DFT results

Al6Ge5(10-11) (R-3c)/RuP2(010) (Pnnm) interface by r²SCAN+rVV10 → work of separation (WoS) 1.71 J/m², interface dipole potential step ΔV -0.64 eV
Zr3AlN(010) (Cmcm)/NbAs(001) (I4_1md) interface by r²SCAN+rVV10 (remark: the work of separation and contact potential missed their lab checks) → work of separation (WoS) 3.22 J/m², V_CPD -0.41 eV
I41md NbP(001) on Im-3m Nb(100) by r²SCAN+rVV10 (remark: the work of separation and contact potential missed their lab checks) → work of separation (WoS) 4.80 J/m², V_CPD 0.97 eV
NbP(001) (I4_1md)/Tc(0001) (P6_3/mmc) interface by r²SCAN+rVV10 (remark: the work of separation and contact potential missed their lab checks) → work of separation (WoS) 4.09 J/m², shortest interatomic distance across the interface 2.34 Å, V_CPD -0.17 eV
Ge(100) (Fd-3m)/Si(100) (Fd-3m) interface, fit 2 by r²SCAN+rVV10 → interfacial separation energy per unit area 2.92 J/m², interfacial dipole shift -0.13 eV
F-43m ZnSe(110) on R3c BiFeO3(11-20) by r²SCAN+rVV10 → work of separation (WoS) 0.91 J/m², interface dipole potential step ΔV 1.06 eV
P-4m2 AlInAs2(112) [zincblende (110)] on Ia-3d Y3Al5O12(110) by r²SCAN+rVV10 → work of separation (WoS) 1.12 J/m², interface dipole potential step ΔV 1.38 eV
TaAs(001) (I4_1md)/Hf3AlN(010) (Cmcm) interface by r²SCAN+rVV10 (remark: the work of separation and contact potential missed their lab checks) → work of separation (WoS) 3.28 J/m², V_CPD 0.04 eV
CdSe(11-20) (P6_3mc)/In2O3(100) (Ia-3) interface by r²SCAN+rVV10 → work of separation (WoS) 0.91 J/m², interface dipole potential step ΔV 0.00 eV
C(110) (Fd-3m)/ScPtSb(110) (F-43m) interface by r²SCAN+rVV10 → work of separation (WoS) 2.54 J/m², interface dipole potential step ΔV 1.83 eV
Ni2Si(100) (Pnma)/SiO2(110) (I-42d) interface by r²SCAN+rVV10 (remark: this method failed a lab check: work of separation) → work of separation (WoS) 0.67 J/m²
AlInAs2(001) (P-4m2) [zincblende (100)]/BaHfN2(001) (P4/nmm) interface by r²SCAN+rVV10 → work of separation (WoS) 1.59 J/m², shortest interatomic distance across the interface 1.86 Å, interface dipole potential step ΔV 3.32 eV
P61 In2Se3(10-10) on P3121 GeO2(10-11) by r²SCAN+rVV10 → work of separation (WoS) 0.57 J/m², interface dipole potential step ΔV -0.17 eV
Au(111)/AlPO4(10−12) by r²SCAN+rVV10 (remark: this method failed a lab check: a work of adhesion's change between two substrates) → interfacial cleavage energy 0.34 J/m², W_adh (upper limit 2 × metal surface energy) 0.34 J/m²
Ga(010) on HfC(110) (rock salt structure) by r²SCAN+rVV10 → interfacial cleavage energy 3.32 J/m²
NbO(100) (Pm-3m)/NbP(001) (I4_1md) interface by r²SCAN+rVV10 (remark: the work of separation and contact potential missed their lab checks) → work of separation (WoS) 3.14 J/m², V_CPD -1.11 eV
Cu3TaS4(110) (P-43m)/AlGaAs2(112) (P-4m2) [zincblende (110)] interface by r²SCAN+rVV10 → work of separation (WoS) 0.74 J/m², interface dipole potential step ΔV 1.52 eV
MgGeP2(101) (I-42d)/CuGaSe2(101) (I-42d) interface, fit 2 by r²SCAN+rVV10 → interfacial separation energy per unit area 0.88 J/m², interfacial dipole shift -0.46 eV
P4mm BaTiO3(100) on Pn-3m Cu2O(110) by r²SCAN+rVV10 → work of separation (WoS) 1.45 J/m²
GeSb2Te4(0001) (R-3m)/SiO2(10-10) (P3_221) interface by r²SCAN+rVV10 → work of separation (WoS) 0.20 J/m², shortest interatomic distance across the interface 3.38 Å, interface dipole potential step ΔV -0.01 eV
ScAl3N4(010) (Cm) [wurtzite (11-20)]/GeO2(10-10) (P3_121) interface by r²SCAN+rVV10 → work of separation (WoS) 2.89 J/m²
R32 Ni3Se2(10-11) on I41md TaP(001) by r²SCAN+rVV10 (remark: the work of separation and contact potential missed their lab checks) → work of separation (WoS) 1.45 J/m², V_CPD 0.18 eV
Cmcm Pd3S(001) on Fd-3m La2Hf2O7(110) by r²SCAN+rVV10 (remark: this method failed a lab check: work of separation) → work of separation (WoS) 0.71 J/m²
TaIr3(100) (Pm-3m)/Cu3TaS4(100) (P-43m) interface by r²SCAN+rVV10 (remark: this method failed a lab check: work of separation) → work of separation (WoS) 1.52 J/m²
NbGa3(001) (I4/mmm)/InP(100) (F-43m) interface by r²SCAN+rVV10 (remark: this method failed a lab check: work of separation) → work of separation (WoS) 1.95 J/m²
Pt3Sn(111)/B-ended TiB2(0001) by r²SCAN+rVV10 → interfacial cleavage energy 3.33 J/m², W_adh (upper limit 2 × metal surface energy) 2.82 J/m², Young contact angle θ_Y 0 °
NbAs(001) (I4_1md)/CuAu3(100) (Pm-3m) interface by r²SCAN+rVV10 (remark: the work of separation and contact potential missed their lab checks) → work of separation (WoS) 1.77 J/m², V_CPD -0.45 eV
Pmmn Cu3Sn(100) on P41212 SiO2(101) by r²SCAN+rVV10 (remark: this method failed a lab check: work of separation) → work of separation (WoS) 1.40 J/m²
Ag2F(01-11) (P-3m1)/CuS(0001) (P6_3/mmc) interface by r²SCAN+rVV10 → work of separation (WoS) 1.20 J/m², shortest interatomic distance across the interface 2.25 Å, V_CPD -0.92 eV
I-42d SiO2(100) on P-4m2 InGaP2(100) [zincblende (110)] by r²SCAN+rVV10 → work of separation (WoS) 0.87 J/m², interface dipole potential step ΔV 0.10 eV
P-4m2 AlGaAs2(001) [zincblende (100)] on I4mm Pb2ZrTiO6(110) [perovskite (100)] by r²SCAN+rVV10 → work of separation (WoS) 1.78 J/m², interface dipole potential step ΔV 1.89 eV
NbP(001) (I4_1md)/In2S3(001) (I4_1/amd) interface by r²SCAN+rVV10 (remark: this method failed a lab check: work of separation) → work of separation (WoS) 0.86 J/m²